Calculated properties

Crystal & Symmetry & Method & Remark & Result \\
\hline
cubic perovskite ZnRbF$_{3}$ & Pm$\bar{3}$m, no. 221 & PBEsol & - & polycrystalline shear modulus in the Voigt-Reuss-Hill approximation 37.79 GPa; Young's modulus E in the Hill approximation 97.77 GPa; elastic tensor component C$_{11}$ 127.2 GPa; elastic tensor component C$_{12}$ 54.76 GPa; elastic tensor component C$_{44}$ 38.86 GPa; maximum zone-centre phonon frequency ω$_{max}$ of the modelled cell 483.0 cm-1 \\
TaTiSiGe & Pmmm, no. 47 & PET-OMAD-S (machine-learned potential) & without LO-TO splitting & maximum zone-center phonon frequency (no LO-TO splitting) 376 cm-1 \\